| compound | space group | experiment | method | remark | formation energy [eV/atom] |
|---|---|---|---|---|---|
| MoHfN₂F₂ | P-4m2 | - | rVV10 | - | -1.70 |
| Al₂PdSi₂ | P-3m1 | - | LDA | - | -0.10 |
| TiZrN₂ | P4/mmm | - | r2SCAN | doubtful: it includes the strain energy of another functional's geometry | -1.90 |
| Ga₂In₂Se₃Te | P3m1 | - | LDA | doubtful: it includes the strain energy of another functional's geometry | -0.43 |
| Ge2Ga2Te5 | P-3m1 | - | PBE | doubtful: it includes the strain energy of another functional's geometry | -0.12 |
| Al₄NiAg₂Co | I4mm | - | r2SCAN+rVV10 | doubtful: it includes the strain energy of another functional's geometry | -0.20 |
| ZrGe₃O₈ | C222 | - | PBE | doubtful: it includes the strain energy of another functional's geometry | -1.95 |
| NiVSi | F-43m | - | SevenNet-l3i5 (machine-learned potential) | - | -0.36 |
| LaScTa2O8 | Cm | - | PBE | - | -3.14 |
| Sn₅CdSe₆ | Cmm2 | - | r2SCAN | - | -0.31 |
| Ti₂WNbO₈ | Pm | - | r2SCAN | - | -2.83 |
| GeSi₇C₈ | Cm | - | PBEsol | - | -0.19 |
| RuZrPb₂O₆ | Pmm2 | - | PBE | - | -1.70 |
| 1T-stannic selenide | P-3m1 | formation enthalpy -124.7 kJ/mol (298 K) | PBE+D3 | doubtful: it includes the strain energy of another functional's geometry | -0.35 |
| polar orthorhombic zirconium(IV) oxide | - | ZrO2 (phase not stated): formation enthalpy -258.2 kcal/mol (298 K) | r2SCAN+rVV10 | - | -3.80 |
| LiBiPb2O6 | P4/mmm | - | PBEsol | doubtful: it includes the strain energy of another functional's geometry | -0.91 |
| Cd₃SeTe₂ | P3m1 | - | SCAN | doubtful: it includes the strain energy of another functional's geometry | -0.53 |
| MoWSe₂Te₂ | P3m1 | - | PET-MAD-S 1.6 (machine-learned potential) | doubtful: it includes the strain energy of another functional's geometry | -0.40 |
| Ga3N2P | P63mc | - | SevenNet-l3i5 (machine-learned potential) | - | -0.20 |
| VSiCSn | R3m | - | rev-vdW-DF2 | - | 0.63 |
| KScTi2O6 | P4/mmm | - | PBEsol | - | -2.88 |
| AlScSb₂ | P4/mmm | - | SevenNet-l3i5 (machine-learned potential) | - | -0.40 |
| Nb₃AsP₂ | Cm | - | LDA | doubtful: it includes the strain energy of another functional's geometry | -0.99 |
| Co2MoAl | Fm-3m | - | LAK | doubtful: it includes the strain energy of another functional's geometry | -0.16 |